{"compound": "WMo3S4Te4", "space_group": "Pm, monoclinic", "method": "PBE", "remark": "doubtful: the average over energy may be far from the value at the Fermi level itself, and can even change the other way", "electronic density of states near the Fermi level (within about 0.4 eV) [states/eV per atom]": 0.358}
{"compound": "Ni4CuAgTe8", "space_group": "F-43m", "method": "LAK", "electronic density of states near the Fermi level (within about 0.4 eV) [states/eV per atom]": 0.580}